Fe3Co4Pt2Ni (space group P4mm), neutral V_Ni center, periodic cell with 40 atoms
functional: DFT-r2SCAN
max. displacement of host atoms: 0.092 Å

PtSSe (space group P3m1), neutral Se_i center, periodic cell with 36 atoms
functional: r2SCAN+D3(BJ)
max. displacement of host atoms: 1.383 Å

FePt2Ni5 (space group Cmmm), neutral O_i center, periodic cell with 32 atoms
functional: DFT-r2SCAN
max. displacement of host atoms: 0.175 Å

Hf5Ga2Sb (space group Fmmm), neutral Hf_i center, periodic cell with 32 atoms
functional: DFT-r2SCAN
max. displacement of host atoms: 1.400 Å

Y8GeSe3S3 (space group R-3m), neutral C_i center, periodic cell with 30 atoms
functional: DFT-r2SCAN
max. displacement of host atoms: 0.245 Å

La4PdAg3 (space group Pmm2), neutral La_i center, periodic cell with 32 atoms
functional: DFT-r2SCAN
max. displacement of host atoms: 0.410 Å

RbNaCuAs (space group P21/m), neutral V_As center, periodic cell with 32 atoms
functional: DFT-r2SCAN
max. displacement of host atoms: 0.257 Å

Cs2SeF2Cl4 (space group I4/mmm), neutral V_Se center, periodic cell with 36 atoms
functional: DFT-r2SCAN
max. displacement of host atoms: 0.902 Å